Calculated properties

Crystal; Space group; Functional; Result
Be1 H3 Li1; P-1, No. 2; r²SCAN; "nearest-neighbour bond length d(Be–H) 1.39 Å; nearest-neighbour bond length d(Li–H) 1.87 Å"
Zr2TcTl; P4/mmm; r²SCAN; "nearest-neighbour bond length d(Zr–Tc) 2.83 Å; nearest-neighbour bond length d(Zr–Tl) 3.15 Å"